Calculated properties

InGaZnO₄ with an amorphous structure, Zn atom (bonded to 4 O; 3.63 Å from the defect) at an O vacancy holding one H (charge -1; as H on metal; the missing O was bonded to 1 In, 1 Ga and 1 Zn; nearest metals Ga at 1.4 Å, In at 1.7 Å, Zn at 2.2 Å, Zn at 3.3 Å and In at 3.5 Å) by r2SCAN meta-GGA (remark: not checked against measurements; a learned potential made the glass; metals trap two of the electrons, and in HSE06 such forms are almost never as stable as charge +1; without the cell's charged background, about 0.2 eV higher per unit of positive charge; with the core hole its sign may differ) => initial-state ΔBE(Zn 1s) vs. the Zn mean in the defect-free film -0.24 eV, initial-state Zn 1s core-level shift (CLS) from the same atom's binding energy in the pristine structure 0.09 eV